First-principles data

DFT-r2SCAN gives Pd2P (space group Cmc21) an elastic Debye temperature of 257.8 K.